| Formula | Space group | System | Theory | Result |
|---|---|---|---|---|
| Al2Ca3Ge2 | Immm | relaxed using the r2SCAN functional, a the shortest axis and c the longest | r²SCAN + spin-orbit coupling | ballistic conductance per unit area across the (111) plane 0.250 ×10¹⁵ S/m² |
| RbHg2 | Imma | r2SCAN structure, axes a < b < c | HSE06 | ballistic conductance per unit area across the (001) plane 0.298 ×10¹⁵ S/m²; ballistic conductance per unit area across the (100) plane 0.375 ×10¹⁵ S/m²; ballistic conductance per unit area across the (010) plane 0.366 ×10¹⁵ S/m²; ballistic conductance per unit area across the (110) plane 0.369 ×10¹⁵ S/m²; ballistic conductance per unit area across the (101) plane 0.346 ×10¹⁵ S/m²; ballistic conductance per unit area across the (011) plane 0.328 ×10¹⁵ S/m² |